Simulation summary

When Hg6S3SeTe2 (P3m1, #156) is calculated with PET-OMAD-S (machine-learned potential), the lowest Γ-point phonon frequency excluding acoustic modes (imaginary reported as negative) is 14.53 1/cm.

We ran HSE06 hybrid DFT on palladium silver selenide (Pd5AgSe) (P4/mmm, #123) and found that its lowest Γ-point phonon frequency excluding acoustic modes (imaginary reported as negative) is 82.45 1/cm.

We ran SOGGA on intermetallic Ta2Sn (I4/mmm, #139) and found that its lowest Γ-point phonon frequency excluding acoustic modes (imaginary reported as negative) is 157.8 1/cm.

We ran PET-OMAD-S (machine-learned potential) on Y4Si2N (I4/mmm, #139) and found that its lowest Γ-point phonon frequency excluding acoustic modes (imaginary reported as negative) is 106.7 1/cm.

We ran r2SCAN meta-GGA on Si3C (Imm2) (-3% biaxial strain in the (001) plane) and found that its lowest Γ-point phonon frequency excluding acoustic modes (imaginary reported as negative) is 75.41 1/cm.

We ran PET-OMAD-S (machine-learned potential) on SnSi4C3Ge2 (Cm) and found that its lowest Γ-point phonon frequency excluding acoustic modes (imaginary reported as negative) is 97.26 1/cm.

When intermetallic W4Nb3Mo (Cm, #8) (+1.5% biaxial (001) strain at constant perpendicular cell length) is calculated with DFT (PBEsol), the lowest Γ-point phonon frequency excluding acoustic modes (imaginary reported as negative) is 138.5 1/cm.

We ran r2SCAN meta-GGA on calcium hafnium vanadium antimonide (Ca2HfVSb4) (P2/m, #10) and found that its lowest Γ-point phonon frequency excluding acoustic modes (imaginary reported as negative) is 55.60 1/cm.

When intermetallic Ni2Ga2Al (P-3m1, #164) ((0001) biaxial strain, ε = +0.5%) is calculated with DFT (PBEsol), the lowest Γ-point phonon frequency excluding acoustic modes (imaginary reported as negative) is 146.7 1/cm.

When intermetallic MoZn8 (I4/mmm, #139) is calculated with r2SCAN meta-GGA, the lowest Γ-point phonon frequency excluding acoustic modes (imaginary reported as negative) is 87.53 1/cm.

When AgAu2PSe4 (I222) (at 1.5 GPa) is calculated with DFT (PBEsol), the lowest Γ-point phonon frequency excluding acoustic modes (imaginary reported as negative) is -50.72 1/cm.

When delafossite copper(I) aluminate (R-3m, #166) (uniaxially strained by +1% along [0001]) is calculated with r2SCAN meta-GGA, the lowest Γ-point phonon frequency excluding acoustic modes (imaginary reported as negative) is 155.6 1/cm, the average κL at 300 K is 64.20 W/m·K, the κph(300 K) perpendicular to the c axis is 58.35 W/m·K, the c-axis component of the lattice thermal conductivity tensor at 300 K is 75.88 W/m·K and the average lattice thermal conductivity of the isotopically pure crystal at 300 K is 65.04 W/m·K. In the lab, unstrained CuAlO2 (delafossite, R-3m) shows a thermal conductivity of 3.5 W/(m K) (298 K, bulk material) and a thermal conductivity of 3.5 W/(m K) (298 K).